First-principles data

Compound, Space group, Method, Depth of the other spin channel's band edge below the valence band maximum [eV], Width of the fully spin-polarized energy window above the CBM [eV]
C14H28MnN2O12S2, #2, r2SCAN+rVV10, 1.27, 0.00
K2NiWO2(PO4)2, #92, r2SCAN+U, 0.07, 0.11
Cu3Cr2O8, P-1, r2SCAN+U, 1.14, 1.26
Ra2Cu2PuS5, #12, r2SCAN+rVV10, 0.09, 1.17
Gd2(CO3)3, #199, DFT (r2SCAN), 0.01, 1.39
Ba2Gd(CO3)2F3, #60, DFT (r2SCAN), 0.07, 1.19
Ba6Ni5O15, #155, r2SCAN+U, 0.02, 0.00
NaIn2NpBr6, R3, r2SCAN+U, 0.54, 0.56
VSi2O6, #61, r2SCAN+U, 1.33, 0.82
AuSb2H4F16, P-1, r2SCAN+rVV10, 0.59, 1.98
C4H16Cl2CuN4O8, #2, r2SCAN+U+rVV10, 1.07, 2.47
InNb4Te8, #44, r2SCAN+rVV10, 0.12, 0.12